formula	space group	system	functional	remark	defect formation enthalpy ΔH_f [eV]
Hg7ZnTe8	Amm2	neutral Te interstitial, 32-atom cell, from the pure elements	r2SCAN+D3(BJ)-ATM	doubtful: the cell, or its vacuum, may be too small for this result	1.3